DFT results

## gaseous 2-C4F8, name: (E)-octafluoro-2-butene
ωB97X-D3(BJ) results
least positive Hirshfeld charge on one F atom: -0.07 e
most positive Hirshfeld charge on one F atom: -0.03 e
least positive Hirshfeld charge on one C atom: 0.01 e
most positive Hirshfeld charge on one C atom: 0.21 e

## reactant complex of the gas-phase abstraction Ir(EtCp)(chd) + H → Ir(cyclo[C(CH2CH2)CHCHCHCH])(chd) + H2, doublet; chd: 1,3-cyclohexadiene
PBE0-D3(BJ)//ωB97X-D3(BJ) results
remark: not checked against measurements
enthalpy at 298 K relative to the separated reactants: -2.3 kJ/mol

## orthorhombic Ta₅B₆ (Cmmm), r2SCAN structure, axes a < c < b
r2SCAN with spin–orbit coupling + Boltzmann transport with a constant relaxation time results
remark: the same calculation in r2SCAN missed its lab check on Hall coefficients for a constant mean free path
ordinary weak-field Hall coefficient at 295 K (negative if electron-like) (field along a): -6.87 ×10⁻¹⁰ m³/C
ordinary weak-field Hall coefficient at 295 K (negative if electron-like) (field along b): -2.51 ×10⁻¹⁰ m³/C
ordinary weak-field Hall coefficient at 295 K (negative if electron-like) (field along c): -1.47 ×10⁻¹⁰ m³/C
ordinary weak-field Hall coefficient at 295 K (negative if electron-like) (averaged over directions): -3.62 ×10⁻¹⁰ m³/C

## Ti-decorated (213̄1) twin boundary in hcp Ru, substituting for Ru 1.6 Å from the boundary plane, one solute atom per 0.93 nm²
r2SCAN results
remark: this method missed its lab check
segregation energy from a substitutional site in bulk Ru (negative if bound): -0.36 eV

## GaF₃ in the amorphous phase, reaction Ga* + 3 F* + 2 SiCl4(g) → Ga vacancy + GaFCl2(g) + 2 SiFCl3(g) at a top Ga atom (originally bonded to 5 F), 1.39 nm² cell
RPBE//r2SCAN+rVV10 results
remark: r2SCAN+rVV10 missed its lab check on which materials etch; one site of one small amorphous model
overall reaction energy per atom removed: 0.01 eV

## gas-phase bond cleavage in SiF₃Br⁻ yielding SiF₃ + Br⁻
ωB97M-V//ωB97X-D3(BJ) results
remark: not checked against measurements
dissociation energy at 0 K: 1.39 eV

## Si-terminated bare CoSi₂(111) surface (outermost trilayer Si-Co-Si), N atom (bonded to 2 H and C, and to Si of the surface) of intact adsorbed tBuNH2, coverage 0.91 per nm²
RPBE ΔSCF on r2SCAN+rVV10 geometries results
remark: not checked against measurements
core-level N 1s binding-energy shift (relative to N bonded to 2 H and C in gaseous tBuNH2, after adding the adsorbate-free surface's work function): 0.83 eV

## anatase (TiO₂), Al in an interstitial position, in the lowest form on its migration path
HSE06 results
remark: not checked against measurements
lowest principal value of the elastic dipole (positive if it expands the crystal) (charge +3, Fermi level at the valence band top): 11.2 eV
middle principal value of the elastic dipole (positive if it expands the crystal) (charge +3, Fermi level at the valence band top): 15.5 eV
highest principal value of the elastic dipole (positive if it expands the crystal) (charge +3, Fermi level at the valence band top): 16.5 eV

## clean Si0.75Ge0.25(001)-2×1, band of the umbrella of GeH3 bonded to Si (one mode per cell) at the reacting site after the step GeH4(g) → GeH3* + H* (at the two atoms of one dimer (bare Si and bare Si)), 2.4 nm² cell
rev-vdW-DF2 results
remark: not checked against measurements; the product may have lower forms
infrared intensity (per cell, field normal to the surface): 77 km/mol

## a shorted capacitor of tetragonal (P4mm) BaTiO3 (001) between SrO-ended SrRuO3(001) electrodes, 17 cation planes thick, ending in TiO2, cubic perovskite SrRuO3 strained to fit the film, abrupt single-domain model, with Hf in place of all the outermost cations at its top interface, polarized toward the top interface
LDA on r2SCAN+rVV10 geometries results
remark: not checked against measurements; a band edge may be pinned at the Fermi level
out-of-plane electric field in the film (negative if it opposes the polarization): -2.2 MV/cm

## cleavage of hydrogen from surface-bound CH₃CHCHC, with CH₂CHCHC and H both staying adsorbed, on Mo₃Si(110) terminated by silicon
rev-vdW-DF2 results
remark: not checked against measurements
reaction energy (each species adsorbed separately): 0.50 eV

## zinc at the Σ5 [001](210) symmetrical tilt grain boundary in fcc rhodium, 1.24 solute atoms per nm²
r2SCAN results
remark: this method missed its lab check
segregation energy from its most stable site in bulk Rh (negative if bound) (most stable site): -0.25 eV

## clean W(110) vs. AlN(0001) with 75% of the top-layer Al atoms capped by NH₂ and the other 25% by NH₃, initial uptake of tetrakis(dimethylamido)hafnium after the inhibitor 3-hexyne (100 Pa; a full layer wherever it stays), precursor at 10 Pa
transition-state theory on r2SCAN+rVV10 (no better than guessing on published processes) results
remark: this method missed its lab check on sticking probabilities; first steps on ideal surfaces, not a film's selectivity; this approach missed its lab check on selectivity; uptake on W(110) is rough
log10 of the uptake rate on W(110) over that on AlN (150 °C): -13.8
log10 of the uptake rate on W(110) over that on AlN (250 °C): -11.7
log10 of the uptake rate on W(110) over that on AlN (350 °C): -10.2

## bare β-Si3N4(0001), C atom (in C2H3O; bonded to O and C, and to N of the surface) of reacted acetic acid (split into C2H3O (on N and Si) and OH (on Si)), coverage 0.67 per nm²
r2SCAN on r2SCAN+rVV10 geometries results
remark: the surface is metastable, as it has a lower form; other products may be lower; less sure, as electrons probably drifted into a level that the hole pulls down
Bader charge of C (with the core hole, counting its charge): 0.12 e
adsorbate's gain of Bader electrons with the core hole (which overstates the charge transfer): 1.32

## gas-phase reaction [InH2(NEtMe)]2 → 2 InH2(NEtMe)
ωB97M(2)//PBE0-D3(BJ) results
remark: not checked against measurements
dissociation enthalpy at 298 K: 206.0 kJ/mol

## amorphous In-Zn-O with In:Zn = 1:3, O atom (bonded to 2 In and 2 Zn; 3.79 Å from the defect) at interstitial H (charge +1; as a hydroxyl; nearest metals Zn at 2.2 Å, Zn at 2.3 Å, In at 2.7 Å, In at 2.8 Å and Zn at 2.9 Å)
r2SCAN results
remark: such values missed their lab check; a learned potential made the glass
quadrupole coupling C_Q of ¹⁷O: 3.30 MHz
field-gradient asymmetry η: 0.54

## SiMe3(OMe) adsorbed on α-quartz SiO2(0001) with 9.7 geminal silanols per nm², coverage 0.70 per nm², intact
r2SCAN+rVV10 results
shortest hydrogen bond (O-H···O, from the surface's H to the acceptor): 1.60 Å
largest change in Si-O bond length on adsorption: 0.024 Å
largest change in C-O bond length on adsorption: 0.012 Å
largest change in Si-C bond length on adsorption: -0.011 Å

## single Mn atom on a freestanding hexagonal-phase SiO₂ bilayer, pristine, at the transition state for passing through
r2SCAN+rVV10 results
distance from the sheet's mid-plane: 1.45 Å
Bader charge of Mn: 0.32 e
Hirshfeld moment of Mn: 4.67 μB
net spin moment: 5 μB
shortest Mn-O distance: 2.72 Å
shortest Mn-Si distance: 3.07 Å

## the aqueous conversion of [Co(C6H5O2)(H2O)4]⁺ (octahedral, quartet, ligand bound by 1 phenolic O and 1 phenolic OH, protonated at coordinated phenolic O) to [Co(C6H5O2)(H2O)5]⁺ (octahedral, quartet, ligand bound by 1 phenolic O, protonated at phenolic O), balanced by liquid water; ligand, in any protonation state: catecholate
ωB97M-V/SMD//B3LYP-D4 with 12 explicit outer waters and a learned potential's vibrations results
remark: not checked against measurements; unsure by about 10 kJ/mol
standard Gibbs energy change at 25 °C: 23.0 kJ/mol

## monoclinic (P21/c) ZrO₂ where La and Y occupy 3.12% and 3.12% of the cation sites and compensating vacancies occupy 1.56% of the O sites, stress-free, one quasi-random Zr30LaYO63 cell
HSE06 on r2SCAN+rVV10 geometries results
remark: not checked against measurements
calculated band gap (counting any defect levels): 4.92 eV

## the reaction CH3N(CH)CH2* → CH3NCH* + CH2* on Cu(111)
r2SCAN+rVV10//rev-vdW-DF2 results
remark: not checked against measurements
reaction energy (each species adsorbed separately): 0.32 eV

## the gas-phase dissociation SrCp2 → SrCp + Cp
B2GP-PLYP-D3(BJ)//ωB97X-D3(BJ) results
remark: not checked against measurements
bond dissociation energy at 0 K: 3.93 eV

## N on O's site with added F near the interface of amorphous SiO2 on amorphous InGaZnO4 (model 2), 1.5 Å into the amorphous InGaZnO4 from interface 1
r2SCAN results
remark: one site in one model; one charge is only metastable; the glass itself may hold the carrier; includes a wider rearrangement of the stack; an unsure charge correction; its depth differs with its charge; the same calculation in HSE06 missed its lab check
transition level above valence band of amorphous InGaZnO4 (+4/+3): -0.63 eV

## breaking of the Si-O bond in a cluster model of SiO₂, SiF₃-OSiF₃, by HF with H₃O⁺ participation in the aqueous phase, 3 further explicit waters, etchant at 1 mol/L, its parts already together, an alternative to the lowest path found, associative path
ωB97M-V/SMD//B3LYP-D4 results
remark: this method missed its lab check
Gibbs energy barrier at 25 °C (largest rise from the reactants or any minimum reached first): 47.1 kJ/mol